Calculated properties

Q: What does ωB97M-V/SMD//B3LYP-D4 give for the first transition state in the aqueous cleavage of the Hf-O bond of Hf(OH)2F-OHf(OH)3 (a cluster model of HfO2) by H3PO4 (3 further explicit waters, etchant at 1 mol/L, a path on which the metal first binds the new group; at this point: Hf-O forms)?
A: The Hf(central)–O(leaving) Wiberg index is 0.84 and the Wiberg bond order of the Hf–O bond being formed is 0.10.

Q: What does ωB97M-V/SMD//B3LYP-D4 give for the first transition state in cleaving the Hf-O bond of a Hf(OH)3-OHf(OH)3 cluster (model of HfO2) with H2O2 in water, keeping the O-O bond of H2O2 (3 further explicit waters, etchant at 1 mol/L, a path on which the metal first binds the new group; at this point: Hf-O forms)?
A: The Hf(central)–O(leaving) Wiberg index is 0.44 and the Wiberg bond order of the Hf–O bond being formed is 0.17.